First-principles data

We ran TASK on rhombohedral C₅Nb₂Ta₂Ti in R3m (under an applied pressure of 2 GPa) and found that its density of states within about 0.2 eV of the Fermi energy is 0.277 states/eV per atom.